Calculated properties

HSE gives Sr3ZnN [Pm-3m] (remark: doubtful: it includes the strain energy of another functional's geometry) a formation energy of -0.28 eV per atom. HSE06+D3(BJ) predicts that IF3 [Cmc21] (at 2 GPa) has a calculated band-gap energy of 2.94 eV. DFT-LDA gives TiSi₃C₄ [Pmm2] (+1% biaxial strain parallel to (001)) a calculated band-gap energy of 1.31 eV. vdW-DF-C09 predicts that Hf₂WN₃ [Immm] (keeping the Hf₂CrN₃ lattice) has a DOS near EF (about ±0.2 eV) of 0.335 states/eV per atom. N12 predicts that Ga₃PAs₂ [Pmm2] has a formation energy of -0.36 eV per atom. DFT-LDA predicts that chalcopyrite ZnGeP2 [I-42d] (+3.6% biaxial strain in the (001) plane) has a calculated direct band gap of 0.887 eV. As measured, unstrained ZnGeP2 (chalcopyrite, I-42d) has a smallest direct gap of 2.37 eV (300 K, A transition, pseudodirect material). r²SCAN predicts that YTaN₂ [P6₃/mmc] has a mean atomic volume of 12.1 Å³/atom. HSE gives Ta₂TiC₃ [Immm] a DOS near EF (about ±0.2 eV) of 0.244 states/eV per atom. r²SCAN predicts that MgPt₄AgSb [P4/mmm] has a density ρ of 14.24 g/cm^3, a ⟨dNN⟩ of 2.713 angstrom, an a-axis length of 4.022 angstrom, a unit-cell parameter c of 7.457 angstrom and an avg. NN distance at the Ag site (12 neighbors) of 2.824 angstrom. GGA-PBEsol gives Ag₂ZnGeS₄ [I4̄2m] a calculated band-gap energy of 0.46 eV. In the lab, Ag2ZnGeS4 (I-42m) shows a band gap of 2.5 eV (tetragonal). HSE predicts that CaRhCoP₂ [I4̄m2] (applied [110]–[001] shear of +4.5%) (remark: doubtful: the cells may differ in a second way, such as a distortion that only some of them made, so their differences needn't come from the stated change) has a magnetic moment per atom of 0.32 Bohr magnetons per atom. HSE predicts that Cs₂HfCl₄Br₂ [C2/m] (+3% biaxial (100) strain at constant perpendicular cell length) has a calculated direct band gap of 5.023 eV.